First-principles data

DFT (r2SCAN) predicts that TaAuMg$_{2}$O$_{6}$ (P2$_{1}$/m) has a calculated VBM–CBM gap of 1.47 eV.